First-principles data

Compound, System, Method, Remark, Thermochemical onset at 0 K [eV]
gas-phase ion-pair formation e⁻ + RhCp(CO)(N2) → RhCp(CO)⁻ + N2⁺ + e⁻, -, B2GP-PLYP-D3(BJ)//ωB97X-D3(BJ), not checked against measurements, 15.14
the gas-phase dissociative electron attachment e⁻ + MgH(OMe) → MgH + OCH3⁻, -, CCSD(T)//ωB97X-D3(BJ), not checked against measurements, 2.73
dissociative electron capture by gaseous InFCl to give InCl + F⁻, -, B2GP-PLYP-D3(BJ)//ωB97X-D3(BJ), not checked against measurements, -0.76
dissociative electron capture by gaseous SiHFCl₂ to give SiFCl₂ + H⁻, -, ωB97M-V//ωB97X-D3(BJ), not checked against measurements, 3.27
gas-phase dissociative ionization e⁻ + PH(NMe2) → PH⁺ + NMe2 + 2 e⁻, -, CCSD(T)//ωB97X-D3(BJ), not checked against measurements, 13.03
gas-phase dissociative electron attachment e⁻ + HfCp(OMe) → HfCp⁻ + OCH3, -, r2SCAN-D4//ωB97X-D3(BJ), not checked against measurements, 4.62
gas-phase dissociative ionization e⁻ + Rh(MeCp)(cod) → Rh(MeCp) + cod⁺ + 2 e⁻, "cod: 1,5-cyclooctadiene", r2SCAN-D4//ωB97X-D3(BJ), not checked against measurements, 12.21
the gas-phase ion-pair formation e⁻ + SnMe3(OCH2CF3) → SnMe3⁺ + OCH2CF3⁻ + e⁻, -, PBE0-D3(BJ)//ωB97X-D3(BJ), not checked against measurements, 7.52